{"formula": "MnFeCoNi", "sg": "Pmm2, #25", "xc": "PBEsol", "E_form [eV atom⁻¹]": 0.02}
{"formula": "MgZn2O3", "sg": "Imm2, #44", "xc": "SevenNet-l3i5+D3(BJ) (machine-learned potential)", "E_form [eV atom⁻¹]": -1.86}
{"formula": "ordered Ga0.5Al0.5As0.75Sb0.25", "sg": "Pmm2, #25", "xc": "PBE+D3(BJ)", "remark": "doubtful: it includes the strain energy of another functional's geometry", "E_form [eV atom⁻¹]": -0.27}
{"formula": "CsInF3", "sg": "Fm-3m", "xc": "LDA", "E_form [eV atom⁻¹]": -2.66}
{"formula": "ordered Cs0.5Rb0.5Cd4As3", "sg": "P2/m, #10", "xc": "PBEsol", "E_form [eV atom⁻¹]": -0.21}
{"formula": "PtNiS2", "sg": "R3m, #160", "case": "two-dimensional crystal, 1 layer", "xc": "PBE", "remark": "doubtful: it includes the strain energy of another functional's geometry", "E_form [eV atom⁻¹]": -0.20}
{"formula": "Sn2GeSiO8", "sg": "Pm", "xc": "WC", "remark": "doubtful: it includes the strain energy of another functional's geometry", "E_form [eV atom⁻¹]": -1.88}
{"formula": "CdHg2Zn2Te5", "sg": "Imm2", "xc": "PBE", "E_form [eV atom⁻¹]": -0.33}
{"formula": "Sr5Ta2Nb2O15", "sg": "P-3m1, #164", "xc": "vdW-DF", "remark": "doubtful: it includes the strain energy of another functional's geometry", "E_form [eV atom⁻¹]": -3.24}
{"formula": "BaSrCa4F12", "sg": "C2/m, #12", "xc": "PET-MAD-S 1.6+D3(BJ) (machine-learned potential)", "E_form [eV atom⁻¹]": -4.26}
{"formula": "HfTa2Mo2C5", "sg": "C2/m, #12", "xc": "r²SCAN+D3(BJ)", "remark": "doubtful: it includes the strain energy of another functional's geometry", "E_form [eV atom⁻¹]": -0.53}
{"formula": "ordered Al0.75Ga0.25Sb", "sg": "P-43m, #215", "xc": "PBE", "E_form [eV atom⁻¹]": -0.16}
{"formula": "ordered ScAl0.5Ga0.5O3", "sg": "R3, #146", "xc": "SevenNet-0+D3(BJ) (machine-learned potential)", "E_form [eV atom⁻¹]": -3.07}
{"formula": "ordered Sr0.5Ca0.5TiO3", "sg": "Fm-3m, #225", "xc": "SCAN", "E_form [eV atom⁻¹]": -3.51}
{"formula": "PbFe2S3", "sg": "Cmcm, #63", "xc": "r2SCAN", "remark": "doubtful: it includes the strain energy of another functional's geometry", "E_form [eV atom⁻¹]": -0.30}
{"formula": "Ti12In2GaSn", "sg": "P-6m2, #187", "xc": "PW91", "remark": "doubtful: it includes the strain energy of another functional's geometry", "E_form [eV atom⁻¹]": -0.20}
{"formula": "YAl4N5", "sg": "Immm, #71", "xc": "PBE", "E_form [eV atom⁻¹]": -1.11}
{"formula": "ordered MoS1.5Se0.5", "sg": "C2/m, #12", "xc": "LDA", "E_form [eV atom⁻¹]": -1.00}
{"formula": "ThPd2H2", "sg": "P6/mmm", "xc": "PBEsol", "E_form [eV atom⁻¹]": -0.57}
{"formula": "Sr3As4", "sg": "Fdd2, #43", "xc": "rev-vdW-DF2", "remark": "doubtful: it includes the strain energy of another functional's geometry", "E_form [eV atom⁻¹]": -0.97}
{"formula": "Ti3Ag", "sg": "Imm2, #44", "xc": "LDA", "remark": "doubtful: it includes the strain energy of another functional's geometry", "E_form [eV atom⁻¹]": 0.08}
{"formula": "MoGaSi", "sg": "P3_212, #153", "xc": "PBE", "E_form [eV atom⁻¹]": -0.28}
{"formula": "Al4NiAg3", "sg": "R-3m, #166", "xc": "PBEsol", "remark": "doubtful: it includes the strain energy of another functional's geometry", "E_form [eV atom⁻¹]": -0.10}
{"formula": "Co2C", "sg": "Pnnm", "xc": "MACE-MPA-0 (machine-learned potential)", "E_form [eV atom⁻¹]": 0.11, "lab value": "formation enthalpy 16.8 kJ/mol (298 K)"}
{"formula": "Ni7PtGeSi3", "sg": "Pm, #6", "xc": "LDA", "E_form [eV atom⁻¹]": -0.57}
{"formula": "TaMoN2", "sg": "P-3m1", "xc": "rev-vdW-DF2", "remark": "doubtful: it includes the strain energy of another functional's geometry", "E_form [eV atom⁻¹]": -0.93}
{"formula": "B3P2N", "sg": "Cmcm, #63", "case": "two-dimensional crystal, 1 layer", "xc": "r2SCAN", "remark": "doubtful: it includes the strain energy of another functional's geometry", "E_form [eV atom⁻¹]": -0.35}
{"formula": "Pb4SnS4Se", "sg": "I4mm", "xc": "PBE", "E_form [eV atom⁻¹]": -0.52}
{"formula": "Sr2SnRuO6", "sg": "I4/m, #87", "xc": "SevenNet-0 (machine-learned potential)", "remark": "not the ground state", "E_form [eV atom⁻¹]": -1.98}
{"formula": "ordered Cs0.5K1.5Ag2TiTe4", "sg": "Amm2, #38", "xc": "r2SCAN", "E_form [eV atom⁻¹]": -0.84}
{"formula": "ordered Ga0.5In1.5O3", "sg": "Pm, #6", "xc": "MACE-MPA-0 (machine-learned potential)", "E_form [eV atom⁻¹]": -1.76}
{"formula": "BPS3O", "sg": "P1, #1", "xc": "MACE-MPA-0 (machine-learned potential)", "E_form [eV atom⁻¹]": -0.69}